With rev-vdW-DF2, we obtain for CH3O(ads) on Mo(321) (remark: this method missed its lab check) a ΔEf (vs. CH4(g), H2O(g), H2(g)) of -0.82 eV.
With HSE06 (relaxed in HSE06), we obtain for molecular N2 at an interstitial site in a-In-Zn-O (In:Zn atomic ratio 1:3) (at a site beside a void where it rests at charge 0 as an N2 molecule, with N bonded to Zn at 2.23 Å, and N bonded to Zn at 2.38 Å, Fermi level at the conduction band minimum, against N2 gas) (remark: a learned potential made the glass; not checked against measurements; without dispersion; one site in one model) an E_f (q = 0) of 2.86 eV.
Calculations on molecular O2 at an interstitial site in a-Ga-Zn-O (Ga:Zn atomic ratio 1:2) (site adjoining a void, optimized at q = 0 to O2 of spin multiplicity 3, one O with no M–O bond, the other with a 2.48 Å bond to Zn, εF at the CBM, chemical potential set by O2 gas) with DD-PBE0 (remark: a learned potential made the glass; not checked against measurements, and a related check on crystals missed; without dispersion; one site in one model) yield an E_f (q = -1) of -0.93 eV.
Calculations on O2 as a molecular interstitial in a low-density model of amorphous InGaZnO4 at 5.24 g/cm³ (site next to a void, relaxing at q = 0 to triplet O2 with no O–metal bonds, Fermi level at the CBM, referenced to gas-phase O2) with HSE06 (remark: a learned potential made the glass; not checked against measurements, and a related check on crystals missed; without dispersion; one site in one model; includes a lasting rearrangement of the glass) yield an E_f (q = -1) of -0.32 eV and an E_f (q = -2) of -0.34 eV.
Calculations on one added water molecule (whole or as two hydroxyls) in amorphous In-Zn oxide (In:Zn = 1:5) (at a site beside a void where it rests at charge 0 as two hydroxyls, with O bonded to Zn at 1.98 Å, Zn at 2.01 Å, In at 2.25 Å, and O bonded to Zn at 1.98 Å, In at 2.24 Å, Fermi level at the conduction band minimum, against water vapour) with HSE06 (remark: a learned potential made the glass; not checked against measurements, and a related check on crystals missed; without dispersion; one site in one model) yield an E_f (q = 0) of -1.77 eV.
Calculations on near-interfacial V_O in an amorphous Al2O3/InGa3Zn2O8 bilayer, both layers amorphous (3-coordinated site (all Al) in a-Al2O3, 3.0 Å away from interface 1, EF at the top of the a-InGa3Zn2O8 valence band, μ set by molecular O2) with HISS (remark: one site in one model; not checked against measurements) yield an E_f (q = +1) of 2.86 eV and an E_f (q = 0) of 6.21 eV.
Calculations on CCHC(C)CHO(ads) on Ru(10-11) with optB88-vdW//rev-vdW-DF2 (remark: the same calculation in rev-vdW-DF2 missed its lab check) yield a ΔEf (vs. CH4(g), H2O(g), H2(g)) of 4.73 eV.
Calculations on Co(Me-amd) adsorbed on Si-terminated CoSi2(111) (Me-amd: N,N'-dimethylacetamidinate) with optB88-vdW//rev-vdW-DF2 (remark: the same calculation in rev-vdW-DF2 missed its lab check) yield a formation energy ΔEf with respect to solid cobalt and gaseous CH4, NH3 and H2 of 2.34 eV.
With HISS, we obtain for an O2_i molecule in a-In-Ga-Zn-O at an In:Ga:Zn atomic ratio of 2:1:2 (next to a cavity, relaxed structure at charge 0: triplet O2 bound to Zn through one O at 2.36 Å, second O not metal-bound, EF at CBM, vs. O2(g)) (remark: a learned potential made the glass; not checked against measurements, and a related check on crystals missed; without dispersion; one site in one model) an E_f (q = 0) of 1.34 eV, an E_f (q = -1) of 0.55 eV and an E_f (q = -2) of -0.11 eV.
Calculations on CH3N(CH2)CHC(CH2)O adsorbed on δ-Ni2Si(100) (b < a < c setting) with Ni termination with RPBE//rev-vdW-DF2 (remark: the same calculation in rev-vdW-DF2 missed its lab check) yield a formation energy relative to CH4(g), H2O(g), NH3(g) and H2(g) of 7.37 eV.
Calculations on interstitial O near the a-HfO2/a-InGaZn4O7 interface (2.8 Å into the amorphous InGaZn4O7 from interface 1, bonded to 1 In + 1 O + 1 Zn at charge +1, bonded to 1 Ga + 3 Zn at charge -2, Fermi level at the VBM of amorphous InGaZn4O7, against O2 molecules) with HSE06 (remark: one site in one model; its depth differs with its charge; not checked against measurements) yield an E_f (q = -2) of 4.79 eV.
Calculations on Rh(cyclo[C(CH2)CHCHCHCH]) adsorbed on Rh(111) with r2SCAN+rVV10//rev-vdW-DF2 (remark: the same calculation in rev-vdW-DF2 missed its lab check; the slab's lower magnetic state isn't used) yield a reaction energy of formation from solid rhodium, gaseous CH4 and gaseous H2 of 6.22 eV.
Calculations on a single N-for-O substitution in an amorphous oxide with cation composition In:Ga:Zn = 1:1:4 (on a fourfold O site with Ga (1.84, 1.88 Å) and Zn (2.02, 2.25 Å) neighbors in the pristine host, Fermi energy at the conduction band edge, with respect to ½N2 and ½O2) with DD-PBE0 (remark: a learned potential made the glass; not checked against measurements, and a related check on crystals missed; one site in one model; includes a lasting rearrangement of the glass) yield an E_f (q = -1) of 3.27 eV.
Calculations on CH2CN(ads) on (Ni,Si)-terminated NiSi(111) (Si precoverage = 13.0 atoms/nm²) (lateral cell area: 1.16 nm²) with r2SCAN+rVV10//rev-vdW-DF2 (remark: the same calculation in rev-vdW-DF2 missed its lab check on clean surfaces) yield a ΔEf (vs. CH4(g), NH3(g), H2(g)) of 2.56 eV and an adsorption energy relative to that on the clean surface (positive = destabilized) of 0.37 eV.
With optB88-vdW//rev-vdW-DF2, we obtain for Ti(C2H5)Br3 adsorbed at the Al-terminated γ-TiAl(110) surface (remark: the same calculation in rev-vdW-DF2 missed its lab check) a formation energy ΔEf with respect to solid titanium and gaseous HBr, CH4 and H2 of -4.88 eV.
Calculations on a single F-for-O substitution in an amorphous oxide with cation composition In:Ga:Zn = 5:1:3 (O position with an original first shell of Ga at 1.79 Å, Zn at 1.88 Å and In at 2.10 Å, EC − EF = 0, w.r.t. ½F2 and ½O2) with DD-PBE0 (remark: a learned potential made the glass; not checked against measurements; one site in one model) yield an E_f (q = +1) of -0.99 eV.
With rev-vdW-DF2, we obtain for CH2C(CH2)NH2 adsorbed on Cu(111) (remark: this method missed its lab check) a ΔEf (vs. CH4(g), NH3(g), H2(g)) of 2.97 eV.
With HISS, we obtain for the H interstitial near the interfaces of a Hf0.5Zr0.5O2/SiO2/Si(001) gate stack (1.6 Å into the amorphous SiO2 from interface 1, the upper (001) face of Si against SiO2, bonded to 1 Si at charge +1, bonded to 1 Si at charge -1, Fermi level at the VBM of Si, against H2 molecules) (remark: one site in one model; not converged with the cell's size; its depth differs with its charge; not checked against measurements) an E_f (q = -1) of 2.10 eV.
With HSE06, we obtain for a single N-for-O substitution in an amorphous oxide with cation composition In:Ga:Zn = 1:2:1 (mean over 3 sites with 1 In + 1 Ga + 2 Zn around the defect's anion, Fermi level at the conduction band minimum, against ½N2 and ½O2) (remark: a learned potential made the glass; not checked against measurements, and a related check on crystals missed) an E_f (q = -1) of 3.52 eV.
With RPBE//rev-vdW-DF2, we obtain for CHCHCHCCH on Hf/N-terminated HfN(100) (remark: the same calculation in rev-vdW-DF2 missed its lab check; the program warned about an electronic state) an E_f (vs. CH4(g), H2(g)) of 7.14 eV.
Calculations on a Si vacancy near the interface of pseudomorphic Si0.5Ge0.5 on Si(001) (2.0 Å into the Si from interface 1, at a site bonded to 4 Si, Fermi level at the VBM of Si0.5Ge0.5, against Si) with HISS (remark: one site in one model; a nearby site is lower; a lower state of another sort isn't counted; not checked against measurements) yield an E_f (q = +2) of 5.21 eV, an E_f (q = +1) of 4.84 eV, an E_f (q = 0) of 4.79 eV and an E_f (q = -1) of 5.16 eV.
With optB88-vdW//rev-vdW-DF2, we obtain for AlH3F on Al-terminated Al3Ta(110) (remark: the same calculation in rev-vdW-DF2 missed its lab check; some starts fell apart, so it may be short-lived) a reaction energy of formation from solid aluminum, gaseous HF and gaseous H2 of -2.67 eV.
Calculations on SiHI adsorbed on Si-terminated ZrSi2(021) (axes c < a < b) with RPBE//rev-vdW-DF2 (remark: the same calculation in rev-vdW-DF2 missed its lab check) yield a ΔEf (vs. SiH4(g), HI(g), H2(g)) of -1.12 eV.
With RPBE//rev-vdW-DF2, we obtain for CH2CHCHC/t-WSi2(112) (Si-terminated) (remark: the same calculation in rev-vdW-DF2 missed its lab check; the surface itself rearranges) an E_f (vs. CH4(g), H2(g)) of 4.58 eV.
Calculations on Mo(CO)3 on Si-terminated Mo3Si(110) with rev-vdW-DF2 (remark: this method missed its lab check) yield a formation energy ΔEf with respect to solid molybdenum and gaseous CH4, H2O and H2 of 3.93 eV.
Calculations on CHCC on Al-terminated Al3Ti(110) with rev-vdW-DF2 (remark: this method missed its lab check) yield an E_f (vs. CH4(g), H2(g)) of 4.06 eV.
Calculations on self-trapped holes (a peroxide at charge +2) in amorphous In-Ga oxide (In:Ga = 1:2) (on atoms within a few Å of an O site at the top of the valence band, originally bonded to Ga at 1.85 Å, Ga at 1.89 Å, Ga at 1.92 Å, Fermi level at the conduction band minimum, against the perfect film) with HSE06 (remark: a learned potential made the glass; not checked against measurements, and a related check on crystals missed; one site in one model) yield an E_f (q = +2) of 3.51 eV.
With HSE06, we obtain for a peroxide O-O dimer (self-trapped holes, defect charge +2) in amorphous Ga-Zn-O (1:1 Ga:Zn) (on atoms within a few Å of an O site at the top of the valence band, originally bonded to Zn at 1.91 Å, Zn at 1.99 Å, Zn at 2.02 Å, Zn at 2.05 Å, Fermi level at the conduction band minimum, against the perfect film) (remark: a learned potential made the glass; not checked against measurements, and a related check on crystals missed; one site in one model) an E_f (q = +2) of 4.87 eV.
Calculations on cyclic CH2CH2CH2CHCHCH adsorbed on Al-terminated RuAl(100) with optB88-vdW//rev-vdW-DF2 (remark: the same calculation in rev-vdW-DF2 missed its lab check) yield an E_f (vs. CH4(g), H2(g)) of 4.41 eV.
With RPBE//rev-vdW-DF2, we obtain for SiH2Cl on the Si-terminated TiSi2(111) slab (Strukturbericht C54, initial Cl adatom density 10.3 per nm²) (lateral cell area: 1.36 nm²) (remark: the same calculation in rev-vdW-DF2 missed its lab check on clean surfaces; the surface itself rearranges; an adsorbed state may be short-lived; the layer has a lower arrangement that the search missed; may include a further rebuilding of the surface) a ΔEf (vs. SiH4(g), HCl(g), H2(g)) of -0.01 eV and an adsorption energy relative to that on the clean surface (positive = destabilized) of 0.67 eV.
With optB88-vdW//rev-vdW-DF2, we obtain for Ir(cyclo[C(CH2)CHCHCHCH])(chd) adsorbed on Ir(211) (chd: 1,3-cyclohexadiene) (remark: the same calculation in rev-vdW-DF2 missed its lab check; a pose with a barely broken bond is lower; some starts fell apart, so it may be short-lived) a reaction energy of formation from solid iridium, gaseous CH4 and gaseous H2 of 8.53 eV.
Calculations on a single N-for-O substitution in an amorphous oxide with cation composition In:Ga:Zn = 2:2:1 (O site, pre-defect bonds 1.83/1.87 Å to Ga and 2.19 Å to In, EF = EC, vs. ½N2 and ½O2) with DD-PBE0 (remark: a learned potential made the glass; not checked against measurements, and a related check on crystals missed; one site in one model) yield an E_f (q = +1) of 6.43 eV and an E_f (q = -1) of 3.95 eV.